Simulation summary

At the r²SCAN+rVV10 level, tris(dimethylamino)silane adsorbed on a full inhibitor layer of aniline (bound by aniline → C6H6N* + ½ H2; 2.0 per nm²), less one molecule per cell, on pristine W(110) (1.48 nm² supercell) shows a minimum interatomic distance between N of the adsorbed molecule and W of the substrate surface of 2.26 Å, a minimum interatomic distance between Si of the adsorbed molecule and W of the substrate surface of 2.67 Å, a minimum interatomic distance between H of the adsorbed molecule and W of the substrate surface of 1.79 Å, a z(Si, precursor) − z(top heavy atom, undisturbed layer) of 0.0 Å and a q_Bader of the adsorbed molecule of -0.67 e.